DFT results

## wurtzite GaN in P6<sub>3</sub>mc, Sn-Mn pair (Sn<sub>Ga</sub>–Mn<sub>Ga</sub>), charge 0, spin 5/2, about C1 symmetry, nucleus: Ga with 4 N at 1.90 to 1.96 Å, 3.17 Å from the atom with the most spin, mean of 2 alike
r2SCAN on HSE06 geometries results
remark: the isotropic part lacks core polarization; in a test radical the isotropic part was over 25% off the all-electron value
gallium-69 contact hyperfine constant: 11.0 MHz
axial hyperfine coupling constant b of ⁶⁹Ga (with A∥ = a + 2b): 0.61 MHz

## β-Ga2O3 in C2/m, Ti on Ga's site, charge 0, spin 1/2, on the Ga site with 6 O at a mean 2.00 Å, about Cs symmetry, nucleus: Ga with 4 O at 1.82 to 1.86 Å, 3.32 Å from the atom with the most spin, mean of 2 alike
PBEsol on HSE06 geometries results
remark: rough, as it's sensitive to the k-mesh; the isotropic part lacks core polarization
gallium-69 contact hyperfine constant: 14.0 MHz
axial hyperfine coupling constant b of ⁶⁹Ga (with A∥ = a + 2b): 0.92 MHz